Crystal; System; Functional; Remark; Result
hydroxylated α-cristobalite SiO2(101) (4.9 OH/nm², single silanols); etch step (*NH)Si(CH3)3 + HF(g) → *NH2 + SiF(CH3)3(g) (HF breaking the last Si-N back bond), 1.63 nm² cell; transition-state theory on rev-vdW-DF2//r2SCAN+rVV10; "r2SCAN+rVV10 missed its lab check on barriers; a higher saddle may lie on the way; the saddle covers only a later part of the step"; "log10 of the rate of crossing the barrier in s⁻¹ (from the gas at 1 Torr, per free site, 250 °C) 2.5; log10 of the rate of crossing the barrier in s⁻¹ (from the gas at 1 Torr, per free site, 600 °C) 2.1; log10 of the rate constant of crossing the barrier in s⁻¹ (from the adsorbed state, 25 °C) 1.0; log10 of the rate constant of crossing the barrier in s⁻¹ (from the adsorbed state, 250 °C) 6.0; log10 of the rate constant of crossing the barrier in s⁻¹ (from the adsorbed state, 600 °C) 8.7"
clean GaP(001)-2×4 with mixed dimers; "reaction Si2H6(g) → SiH3* + SiH3* (dissociative adsorption; SiH3 goes to the Ga atom and SiH3 to the P atom) at the two atoms of one dimer (bare Ga and bare P), 2.36 nm² cell"; transition-state theory on HSE06-D3(BJ)//r2SCAN+rVV10; "r2SCAN+rVV10 missed its lab check on barriers; the path's product lies well above the lowest"; "log10 of the rate of crossing the barrier in s⁻¹ (from the gas at 1 Torr, per free site, 400 °C) -1.2; log10 of the rate of crossing the barrier in s⁻¹ (from the gas at 1 Torr, per free site, 550 °C) -0.6; log10 of the rate of crossing the barrier in s⁻¹ (from the gas at 1 Torr, per free site, 700 °C) -0.1; log10 of the rate constant of crossing the barrier in s⁻¹ (from the adsorbed state, 400 °C) 5.0; log10 of the rate constant of crossing the barrier in s⁻¹ (from the adsorbed state, 550 °C) 6.2; log10 of the rate constant of crossing the barrier in s⁻¹ (from the adsorbed state, 700 °C) 7.1"
Si(111) with one H on each top Si atom; "etch step Cl2(g) → Cl (on a further Si) + Cl (on a further Si), with the surface's Si-Si and Si-Si parted, and Si-H formed (the first reaction of Cl2 near the Si-Si back bond of (*Si)SiCl3; once the site has reacted with 2 HCl), 1.15 nm² cell"; transition-state theory on rev-vdW-DF2//r2SCAN+rVV10; "r2SCAN+rVV10 missed its lab check on barriers; another bond may react more easily"; "log10 of the rate of crossing the barrier in s⁻¹ (from the gas at 1 Torr, per free site, 25 °C) -3.0; log10 of the rate of crossing the barrier in s⁻¹ (from the gas at 1 Torr, per free site, 250 °C) -0.3; log10 of the rate of crossing the barrier in s⁻¹ (from the gas at 1 Torr, per free site, 600 °C) 1.3; log10 of the rate constant of crossing the barrier in s⁻¹ (from the adsorbed state, 25 °C) 2.8; log10 of the rate constant of crossing the barrier in s⁻¹ (from the adsorbed state, 250 °C) 6.9; log10 of the rate constant of crossing the barrier in s⁻¹ (from the adsorbed state, 600 °C) 9.1"
Ge(100)-(2×1):F with one F per dimer atom; etch step (*Ge)2(*GeF)GeF + HCl(g) → (*Ge)2GeClF + *GeHF (HCl breaking the Ge-Ge dimer bond), 1.28 nm² cell; transition-state theory on HSE06-D3(BJ)//r2SCAN+rVV10 with a ωB97M-V cluster correction; r2SCAN+rVV10 missed its lab check on barriers; "log10 of the rate of crossing the barrier in s⁻¹ (from the gas at 1 Torr, per free site, 25 °C) -13.0; log10 of the rate of crossing the barrier in s⁻¹ (from the gas at 1 Torr, per free site, 250 °C) -6.0; log10 of the rate of crossing the barrier in s⁻¹ (from the gas at 1 Torr, per free site, 600 °C) -2.1; log10 of the rate constant of crossing the barrier in s⁻¹ (from the adsorbed state, 25 °C) -7.8; log10 of the rate constant of crossing the barrier in s⁻¹ (from the adsorbed state, 250 °C) 1.1; log10 of the rate constant of crossing the barrier in s⁻¹ (from the adsorbed state, 600 °C) 5.8"
hydroxylated rutile SnO2(110), with 4.7 terminal OH and 4.7 bridging OH per nm²; reaction OH* + H2O2 → OOH* + H2O (surface group's replacement), 1.29 nm² cell; transition-state theory on RPBE//r2SCAN+rVV10; "not checked against measurements; a lower path may exist; sensitive to the slab's thickness"; "log10 of the rate of crossing the barrier in s⁻¹ (from the gas at 1 Torr, per free site, 100 °C) -14.4; log10 of the rate of crossing the barrier in s⁻¹ (from the gas at 1 Torr, per free site, 200 °C) -11.1; log10 of the rate of crossing the barrier in s⁻¹ (from the gas at 1 Torr, per free site, 300 °C) -9.0; log10 of the rate of crossing the barrier in s⁻¹ (from the gas at 1 Torr, per free site, 400 °C) -7.5"
(100) surface of Si0.5Ge0.5 in the 2×1 reconstruction with one H at each end of every dimer; etch step (*Ge)2(*SiH)Ge• + COF2(g) → (*Ge)2(*SiH)GeF + COF(g) (the dangling bond taking F from COF2), 1.22 nm² cell; transition-state theory on r2SCAN+rVV10; "this method missed its lab check on barriers; one random arrangement of the alloy; semilocal DFT tends to lower or remove radicals' barriers"; "log10 of the rate of crossing the barrier in s⁻¹ (from the gas at 1 Torr, per free site, 25 °C) -13.5; log10 of the rate of crossing the barrier in s⁻¹ (from the gas at 1 Torr, per free site, 250 °C) -6.5; log10 of the rate of crossing the barrier in s⁻¹ (from the gas at 1 Torr, per free site, 600 °C) -2.6; log10 of the rate constant of crossing the barrier in s⁻¹ (from the adsorbed state, 25 °C) -6.5; log10 of the rate constant of crossing the barrier in s⁻¹ (from the adsorbed state, 250 °C) 1.7"
(0001) surface of α-Al2O3, hydroxylated with 15.3 bridging OH per nm²; reaction O-H* + AsCl3 → O-AsCl2* + HCl (first ligand exchange), 1.37 nm² cell; transition-state theory on r2SCAN+rVV10; this method missed its lab check on barriers; "log10 of the rate of crossing the barrier in s⁻¹ (from the gas at 1 Torr, per free site, 200 °C) 4.4; log10 of the rate of crossing the barrier in s⁻¹ (from the gas at 1 Torr, per free site, 300 °C) 3.7; log10 of the rate of crossing the barrier in s⁻¹ (from the gas at 1 Torr, per free site, 400 °C) 3.3; log10 of the rate constant of crossing the barrier in s⁻¹ (from the adsorbed state, 100 °C) 6.8; log10 of the rate constant of crossing the barrier in s⁻¹ (from the adsorbed state, 200 °C) 7.9; log10 of the rate constant of crossing the barrier in s⁻¹ (from the adsorbed state, 300 °C) 8.7"
F-covered monoclinic ZrO2(-111), 18.0 F atoms/nm²; ligand transfer F* + HCOOH → HCOO* + HF, which hands HCOO to a top Zr atom (originally bonded to 5 F and 3 O), 1.33 nm² cell; transition-state theory on ωB97M-V//r2SCAN+rVV10; "r2SCAN+rVV10 missed its lab check on barriers; the products lie above the transition state; the starting site has a lower form; the surface is metastable, as it has a lower form"; "log10 of the rate of crossing the barrier in s⁻¹ (from the gas at 1 Torr, per free site, 250 °C) 3.5; log10 of the rate of crossing the barrier in s⁻¹ (from the gas at 1 Torr, per free site, 350 °C) 3.0; log10 of the rate constant of crossing the barrier in s⁻¹ (from the adsorbed state, 150 °C) 2.6; log10 of the rate constant of crossing the barrier in s⁻¹ (from the adsorbed state, 250 °C) 4.4; log10 of the rate constant of crossing the barrier in s⁻¹ (from the adsorbed state, 350 °C) 5.7"